{"compound": "Nb4V2CN5", "space_group": "P3m1", "system": "As_N defect (site 4 of 5), 1 of 20 replaced", "method": "r2SCAN+SOC", "density of states within about 0.4 eV of the Fermi level [states/eV per atom]": 0.368}
{"compound": "Cs2TlTiBr6", "space_group": "I4/mmm", "system": "Cl_Br defect, 1 of 18 replaced", "method": "r2SCAN", "remark": "doubtful: it includes the strain energy of another functional's geometry", "substitution energy [eV]": -0.43}
{"compound": "HgZnS2", "space_group": "Pna21", "system": "(010) surface, 15.9 Å film", "method": "HISS", "theoretical band gap [eV]": 2.57}
{"compound": "NbWSe3Te", "space_group": "P3m1", "system": "Sb_Te defect (site 2 of 2), 1 of 6 replaced", "method": "r2SCAN+rVV10", "density of states within about 0.4 eV of the Fermi level [states/eV per atom]": 0.535}
{"compound": "Sn2PtS2Se4", "space_group": "Cm", "method": "rev-vdW-DF2", "formation energy [eV/atom]": -0.41}
{"compound": "(10-11) NiCu2 surface", "space_group": "P-3m1", "system": "d_slab = 10.2 Å", "method": "HSE12s", "remark": "doubtful: it includes the strain energy of another functional's geometry", "surface energy [J/m2]": 1.36}
{"compound": "Mg3CdSc6Ag2", "space_group": "I4mm", "method": "PBEsol", "volume [Å³/atom]": 21.1}
{"compound": "K2SnBr4", "space_group": "C2/m", "method": "HISS", "theoretical band gap [eV]": 3.38}
{"compound": "hcp Ni", "space_group": "P6_3/mmc", "system": "Sn_Ni defect, 1 of 36 replaced", "method": "PBEsol", "remark": "doubtful", "net spin moment of the cell [μB]": 20.05}
{"compound": "Ag2Se", "space_group": "Pnma", "system": "(001) surface, 13.8 Å film", "method": "LDA", "remark": "doubtful: it includes the strain energy of another functional's geometry", "surface energy [J/m2]": 0.43}
{"compound": "Ti6Ge2Pt", "space_group": "P-62m", "method": "LDA", "remark": "doubtful: it includes the strain energy of another functional's geometry", "formation energy [eV/atom]": -0.65}
{"compound": "CsNbP2O8", "space_group": "C2/m", "system": "Cl_O defect (site 3 of 3), 1 of 24 replaced", "method": "PBEsol", "net spin moment of the cell [μB]": 1, "largest spin moment on one atom [μB]": 0.311}
{"compound": "BaMn2PAs", "space_group": "I4mm", "system": "Al substituting for Mn, 1 in 10", "method": "r2SCAN", "lattice constant a [Å]": 4.167, "lattice constant c [Å]": 13.24, "mean distance from the doped site to its 4 nearest neighbours [Å]": 2.467, "change in volume per atom [%]": 15.99}
{"compound": "ScGaSi2O7", "space_group": "C2", "method": "r2SCAN", "volume [Å³/atom]": 10.9}
{"compound": "orthorhombic La2CoO4", "method": "HSE06", "net magnetic moment [μB/atom]": 0.43}
{"compound": "Mg2Ag4SnGeSe8", "space_group": "C2", "method": "PBEsol", "remark": "doubtful: the gap is so narrow that the bands may be inverted", "hole mass (harmonic mean over directions) [m_e]": 0.147}
{"compound": "SrMg2Zn2In2", "space_group": "R-3m", "system": "V_Sr^0 defect, calculated in a cell of 49 atoms", "method": "PBEsol", "density of states within about 0.4 eV of the Fermi level [states/eV per atom]": 0.335}
{"compound": "CaPb2SnTe4", "space_group": "P2/m", "method": "HSE06", "formation energy [eV/atom]": -0.75}
{"compound": "Ti4Ru2NiAl9", "space_group": "P4mm", "method": "r2SCAN", "density of states within about 0.4 eV of the Fermi level [states/eV per atom]": 0.635}
{"compound": "(10-10) TiCu2 surface", "space_group": "P6/mmm", "system": "d_slab = 10.9 Å", "method": "HSE06", "density of states within about 0.2 eV of the Fermi level [states/eV per atom]": 0.588}
{"compound": "(110) In2PBi surface", "space_group": "I-42d", "system": "d_slab = 4.5 Å", "method": "r2SCAN+SOC", "theoretical band gap [eV]": 1.23}
{"compound": "Cd3Zn4S3Te4", "space_group": "R3m", "method": "HSE06", "theoretical widest gap near the Fermi level [eV]": 0.763, "theoretical gap between filled and empty levels [eV]": 0.763}
{"compound": "Co2AlSi2", "space_group": "P-3m1", "system": "Cu substituting for Co, 1 in 12", "method": "r2SCAN+SOC", "density of states within about 0.4 eV of the Fermi level [states/eV per atom]": 0.257}
{"compound": "(110) half-Heusler HfRuSb surface", "system": "d_slab = 8.8 Å", "method": "r2SCAN", "work function [eV]": 4.01}
{"compound": "(110) HfO2 surface", "space_group": "Pca2_1", "system": "d_slab = 7.2 Å", "method": "LDA", "ionization energy [eV]": 6.01}
{"compound": "(010) Al2Cu surface", "space_group": "P2_1/m", "system": "d_slab = 9.7 Å", "method": "LDA", "work function [eV]": 4.47}
{"compound": "Fe2AlB2", "space_group": "Cmmm", "system": "Ni substituting for Fe, 1 in 10", "method": "optB88-vdW", "density of states within about 0.4 eV of the Fermi level [states/eV per atom]": 0.478, "spin polarisation near the Fermi level [%]": -1.71, "net spin moment of the cell [μB]": 9.721, "largest spin moment on one atom [μB]": 1.234}
{"compound": "Sn5SiGe6", "space_group": "P1", "system": "V_Sn^0 defect (next to 1 Ge and 3 Sn), 24-atom supercell, elemental reference states", "method": "MACE-MPA-0 (machine-learned potential)", "formation energy [eV]": 0.83}
{"compound": "Y2IrRh3Ge4", "space_group": "P-4m2", "method": "r2SCAN", "density of states within about 0.4 eV of the Fermi level [states/eV per atom]": 0.435}
{"compound": "Fe4Pt3Ni", "space_group": "P4/mmm", "system": "(110) surface, 9.4 Å film", "method": "SOGGA", "density of states within about 0.2 eV of the Fermi level [states/eV per atom]": 0.835, "spin polarisation near the Fermi level [%]": -54.97, "largest spin moment on one atom [μB]": 3.094}
{"compound": "CoSeBr", "space_group": "C2/m", "method": "r2SCAN+rVV10", "formation energy [eV/atom]": -0.54}
{"compound": "Ca11LaAg8Ga4", "space_group": "I4/mmm", "method": "HSE06", "density of states within about 0.4 eV of the Fermi level [states/eV per atom]": 0.544}